DFT results

Within r2SCAN+U+rVV10, Mn3O5(OH) (Cm, No. 8) is found to have a volume of 9.2 Å³ per atom.

Sr3BiO3Cl3 (Pnma, No. 62) was studied in r2SCAN+rVV10, where its volume equals 21.8 Å³ per atom.

Within r2SCAN, PtBS (P2_1/c, No. 14) is found to have a volume of 13.5 Å³ per atom.

Within r2SCAN, W4MnB5 (Cmcm) is found to have a volume of 10.0 Å³ per atom.